{"compound": "ordered Ge0.75Sn0.25", "space_group": "C2/m", "method": "PBEsol", "computed band gap [eV]": 0.00}
{"compound": "(110) chalcopyrite CdGeAs2 surface", "system": "16.8 Å film", "method": "r²SCAN+D3(BJ)-ATM", "surface energy [J/m²]": 0.70}
{"compound": "(100) PdCs2I2F4 surface", "space_group": "C2/m", "system": "13.3 Å film", "method": "PBE", "mean distance to the nearest neighbour [Å]": 2.395, "distance between the film's outermost nuclei [Å]": 10.92, "shortest distance between two atoms [Å]": 1.972}
{"compound": "(100) TiSi surface", "space_group": "Cmmm", "system": "9.1 Å film", "method": "LDA", "remark": "doubtful: it includes the strain energy of another functional's geometry", "surface energy [J/m²]": 2.02}
{"compound": "Sb4SeSTe4", "space_group": "P1", "system": "As_Te (site 1 of 4), 1 in 12", "method": "r2SCAN", "substitution energy [eV]": 0.57}
{"compound": "Ga2InP3", "space_group": "Imm2", "method": "PBE", "computed band gap [eV]": 1.48}
{"compound": "(110) Zn3SO2 surface", "space_group": "Cmc21", "system": "10.4 Å film", "method": "PBE0@PBE", "ionization potential [eV]": 7.94}
{"compound": "Ti2SiGe", "space_group": "C2/m", "system": "(010) surface, 5.4 Å film", "method": "PBEsol", "density of states within about 0.2 eV of the Fermi level [states/eV per atom]": 0.889}